DFT-PBEsol predicts that the band of the Hf-N stretch of NH bonded to Hf and N (mixed with the skeletal bend at NH bonded to Hf and N; one mode per cell) at the reacting site after the step O-HfCl3* + N2H4 → O-HfCl2(NHNH2)* + HCl (earlier: HfCl4 binds at O-H and loses Cl as HCl) on α-cristobalite SiO2(101) with 4.9 single silanols per nm² (1.6 nm² cell) (remark: the product may have lower forms) has a bond length averaged over the stretching bonds of 2.078 Å. r2SCAN+rVV10 gives the band of the Si-Cl stretch of Cl bonded to Si (mixed with the antisymmetric Si-C stretch of C bonded to four Si; skeletal bend at C bonded to four Si; the higher in wavenumber of 2 such; one mode per cell) at the reacting site after the step SiH2Cl2(g) → SiH2Cl* + Cl* (at the two atoms of one dimer (bare Si and bare C)) on Si (001) (2×1 phase, H-capped elsewhere) (2.4 nm² cell) (remark: the product may have lower forms) a bond length averaged over the stretching bonds of 2.054 Å, a Cartesian interatomic force constant along the bond of 14.6 eV/Å² and an assigned motion's contribution to the vibrational band of 30 %. rev-vdW-DF2 gives the band of the O-H stretch of OH bonded to Hf (one mode per cell) at the reacting site before the step O-H* + SiMe3Cl → O-SiMe3* + HCl on OH-covered monoclinic HfO2(-111) (2.3 terminal OH nm⁻², 2.3 bridging OH nm⁻²) (1.3 nm² cell) a bond length averaged over the stretching bonds of 0.972 Å. rev-vdW-DF2 gives the band of the Ge-H stretch of GeH bonded to three Ge (2 modes per cell) at the reacting site after the step SiH2Cl2(g) → SiHCl2* + H* (at two bonded surface atoms (bare Ge and bare Ge)) on H/Ge(110) (H-capped everywhere but the reacting site) (1.4 nm² cell) (remark: the product may have lower forms) a bond length averaged over the stretching bonds of 1.556 Å. DFT-PBEsol predicts that the band of the O-H stretch of hydrogen-bonded OH bonded to two Al (one mode per cell) at the reacting site before the step O-H* + SiMe3(NMe2) → O-SiMe3* + HNMe2 on hydroxylated (0001) surface of α-Al2O3 at a bridging OH coverage of 15.3 nm⁻² (1.4 nm² cell) has a bond length averaged over the stretching bonds of 0.989 Å. r2SCAN+rVV10 gives the band of the antisymmetric N-H stretch of weakly hydrogen-bonded NH2 bonded to Si (5 modes per cell) at the reacting site after the step N-H* + MoCl5 → N-MoCl4* + HCl on β-Si3N4(0001) with 6.0 NH2/nm² and 6.0 NH/nm² (1.5 nm² cell) (remark: the product may have lower forms) a bond length averaged over the stretching bonds of 1.010 Å, a Cartesian interatomic force constant along the bond of 42.2 eV/Å² and a hydrogen-bond length from H to Cl or N of 2.48 Å.